orthorhombic GaIn4PAs4 (Imm2), uniaxially strained by -2.4% along [010], zero transverse strain by DFT-HSE06 => calculated lowest direct band-gap energy E_dir 0.669 eV, total energy per atom referenced to zero strain 5.689 meV per atom, uniaxial normal stress (compression negative) -2.891 GPa
orthorhombic K3FrI4 (Cmmm) by r2SCAN+SOC => formation enthalpy -1.80 eV per atom
rhombohedral titanium nitride bromide (R-3m) by HSE06+D3(BJ) (remark: without LO-TO splitting) => ω_max(Γ) 682 cm^-1
rhombohedral Zn3Hg4Se2Te5 (R3m), +0.8% (11-20) biaxial strain by DFT-PBEsol => atomic volume 30.2 A^3/atom
monoclinic PdRb2AsP (P21/m), +2.4% (001) biaxial strain, out-of-plane dimension fixed by DFT-r2SCAN => wavenumber of the lowest-lying optical phonon at the Brillouin zone centre (negative if imaginary) 36.43 cm^-1, average high-frequency dielectric constant 6.360, directionally averaged long-wavelength refractive index 2.522
tetragonal Ni4GeSi (P4/mmm) by DFT-r2SCAN => atomic volume 12.7 A^3/atom
Zr3RuAl3Sn2 (P-62m) by DFT-r2SCAN => atomic volume 19.5 A^3/atom
rhombohedral ZnCd4S4Se (R3m) by PET-MAD-S 1.6 (machine-learned potential) => polycrystalline shear modulus in the Voigt-Reuss-Hill approximation 17.10 GPa, VRH-averaged elastic modulus E 46.84 GPa, single-crystal elastic constant C11 87.62 GPa, single-crystal elastic constant C12 46.94 GPa, single-crystal elastic constant C13 43.13 GPa, single-crystal elastic constant C33 98.12 GPa